Computed values

ScSr2O3F (P4/nmm), neutral F monovacancy, 28-atom supercell, referenced to the pure elements by DFT-PBEsol => formation energy 6.16 eV
W3MoC4 (tungsten molybdenum carbide) (P-6m2), neutral Mo monovacancy, 32-atom supercell, referenced to the pure elements by DFT-PBEsol => formation energy 6.38 eV
Al2Ga4PAs5 (P1), neutral interstitial Al, 24-atom supercell, referenced to the pure elements by DFT-PBEsol (remark: doubtful) => formation energy 2.25 eV
K2NaLiTe2 (potassium sodium lithium telluride) (P-4m2), neutral Li monovacancy, 48-atom supercell, referenced to the pure elements by PET-MAD-S 1.6 (machine-learned potential) => formation energy 1.96 eV
Y3Sc5N8 (yttrium scandium nitride) (C2/m), neutral Cu interstitial defect, 32-atom supercell, referenced to the pure elements by SevenNet-0 (machine-learned potential) => formation energy 4.03 eV
K2MgCoH6 (P-3), neutral K interstitial, 30-atom cell, from the pure elements by BLYP (remark: doubtful: it includes the strain energy of another functional's geometry) => formation energy 2.04 eV
Rb2SrCaAs2 (P-4m2), neutral Rb-on-Sr antisite, 24-atom cell, from the pure elements by hybrid DFT (HSE06) (remark: doubtful: it includes the strain energy of another functional's geometry) => formation energy 3.05 eV
WTi2VC4 (R-3m), neutral V-on-W antisite, 32-atom cell, from the pure elements by r2SCAN+SOC => formation energy -1.34 eV
Ti6InBi (Pm-3), neutral He interstitial, 32-atom cell, from the pure elements by r2SCAN+D3(BJ)-ATM => formation energy 2.69 eV
BaCaN4 (barium calcium nitride) (C2), neutral Ca monovacancy, 24-atom supercell, referenced to the pure elements by OFR2 (remark: doubtful: it includes the strain energy of another functional's geometry) => formation energy 3.02 eV
Sr4YTe5 (strontium yttrium telluride) (I4/m), neutral Y antisite on the Te site (next to 4 Sr and 2 Y), 30-atom supercell, referenced to the pure elements by PET-OMAD-S (machine-learned potential) => formation energy 6.81 eV
ScInAlN3 (scandium indium aluminum nitride) (C2/c), neutral Al antisite on the In site, 36-atom supercell, referenced to the pure elements by DFT (LDA) (remark: doubtful: it includes the strain energy of another functional's geometry) => formation energy -2.74 eV
ZrP2O6F2 (P-3), neutral interstitial F, 33-atom supercell, referenced to the pure elements by DFT (LDA) (remark: doubtful: it includes the strain energy of another functional's geometry) => formation energy -0.49 eV
Ni6ZnAl8 intermetallic (R-3), neutral Ni antisite on the Al site (6-fold site), 60-atom supercell, referenced to the pure elements by hybrid DFT (HSE06) (remark: doubtful: it includes the strain energy of another functional's geometry) => formation energy 2.13 eV
Ba2CuBiO6 (barium copper bismuth oxide) (I4/mmm), neutral O monovacancy (site 1 of 2), 40-atom supercell, referenced to the pure elements by hybrid DFT (HSE06) (remark: doubtful: it includes the strain energy of another functional's geometry) => formation energy 0.29 eV
barium boride (BaB6) (Pm-3m), neutral Ba monovacancy, 56-atom supercell, Ba-rich conditions by MS-B86bl => formation energy 5.37 eV